Simulation summary

## orthorhombic WVO4 (#65), spins ferromagnetic
r2SCAN results
N(E) within ~0.4 eV of E_F: 0.329 states/eV per atom
electron spin polarization in an energy window around E_F: 70.28 %
maximum local spin moment: 1.464 μ_B